According to r2SCAN+rVV10, a free-standing (011) film of 8 cation layers cut from monoclinic (P21/c) Hf0.5Zr0.5O2 (Hf and Zr in alternate planes, 1×2 cell, bare) (remark: the same calculation in HSE06 missed its lab check; the k-mesh can miss a band edge) has an ionization energy from the bulk VBM averaged over both surfaces of 6.31 eV.
According to DFT (r2SCAN), hcp Ru (33$\bar{6}$2)[1$\bar{1}$00] symmetric tilt boundary has a closest Ru-Ru approach of 2.44 Å.
According to hybrid DFT (HSE06), N in place of O in a stack of (010) monoclinic HfO$_{2}$ between (001) TiN electrodes (2.1 Å from the outermost atomic plane of the electrode at interface 1, coordinated by 3 Hf and 1 Ti, 9.4×10¹³ cm⁻²) (remark: one site in one model; includes another atom's leaving its site; includes a wider rearrangement of the stack; not checked against measurements) has an E$_{f}$(E$_{F}$,electrode) relative to molecular N$_{2}$ and molecular O$_{2}$ of 1.55 eV.
According to r2SCAN-D4//ωB97X-D3(BJ), the gas-phase dissociative electron attachment e⁻ + TeH(SMe) → TeH + SMe⁻ (remark: not checked against measurements) has a thermochemical reaction threshold ΔE(0 K) of 0.31 eV.